Computed values

According to HSE, P_N-Be_i in α-gallium nitride (charge +1, spin 1/2, about Cs symmetry, nucleus: Ga with 4 N at 1.94 to 2.09 Å and 1 Be at 2.40 Å, 2.4 Å from the atom with the most spin, mean of 2 alike) (remark: this charge is never the stable one) has a ⁶⁹Ga quadrupolar coupling constant C_Q of 30.4 MHz, an asymmetry of the EFG tensor of 0.17, an atomic spin population (Voronoi partitioning) of 0.052 electrons, a s-orbital spin population in the atom's PAW sphere of 0.001 electrons, a p-orbital spin population in the atom's PAW sphere of 0.013 electrons and a d-projected spin magnetization within the atom's PAW sphere of 0.017 electrons.